Calculated properties

Crystal; Symmetry; Case; Theory; Remark; Result
Ca3Mg6Sn2Si3; No. 176; -; r²SCAN; -; "elastic shear modulus 41 GPa; modulus of elasticity 97 GPa"
TlAgS2; I-42d; -; r2SCAN+rVV10; -; total magnetic moment per atom 0.0 μ_B/atom
MgAl2GeAs4; No. 82; -; r2SCAN+rVV10; -; mean atomic volume 24 Å³/atom
La6YCd; No. 155; spin-orbit: if heavy; linear response in r2SCAN; -; electron-phonon coupling constant λ 1.62
NiMnO2F2; No. 13; -; r2SCAN+U; without scattering by spins; "lattice thermal conductivity along the a axis at 300 K from the Boltzmann transport equation with r2SCAN+U 13.34 W/m-K; lattice contribution to the thermal conductivity along b at 300 K (Peierls–Boltzmann equation, r2SCAN with a Hubbard U correction) 13.95 W/m-K; c-axis lattice thermal conductivity at 300 K from the Boltzmann transport equation with r2SCAN+U 19.23 W/m-K; phonon thermal conductivity κ_ph in the direction where it is highest, from the Boltzmann equation with r2SCAN+U at 300 K 19.25 W/m-K; orientation-averaged κ_ph at 300 K with all elements monoisotopic (Boltzmann transport, r2SCAN with a Hubbard U correction) 15.71 W/m-K"
FePt2TaO8; Immm; -; r2SCAN+U; -; total magnetic moment per atom 0.0 μ_B/atom
SrV2O6; Pnma; (100) surface; r²SCAN; -; surface energy γ 0.6 J/m2
HfZr; R-3m; -; r2SCAN+D4; -; bulk modulus B_0 97 GPa
K4Ni3F10; No. 139; -; r2SCAN+U; -; mean atomic volume 14 Å³/atom
(11-21)-oriented hexagonal NbSi2 surface; -; -; PBEsol; -; surface energy γ 2.2 J/m2
AlSi8As; No. 160; -; r²SCAN; -; mean atomic volume 21 Å³/atom
Mg2AlVO6; No. 146; -; G0W0 from r2SCAN; -; "computed E_g^dir (G0W0+SOC) 4.13 eV; computed minimum direct gap minus fundamental gap from G0W0 with spin-orbit coupling 0.04 eV"
La4SbO3SeF; No. 3; -; r²SCAN; -; "calculated density 6.37 g cm⁻³; energy relative to competing phases 31 meV/atom; atomization energy per atom 6.24 eV atom⁻¹"
hexagonal Y2O2S; No. 164; temperature: 300, grain: 20; r²SCAN; -; c-axis κ_lat at 300 K from first-principles Boltzmann transport (r²SCAN) 12.54 W/m-K
spinel ZnGa2O4; Fd-3m; -; HSE06; or more; HSE06 minimum direct CB1–CB2 splitting near the CBM 3 eV
KNaAl2Sb8; No. 11; -; HSE06; -; computed energy gap 0.7 eV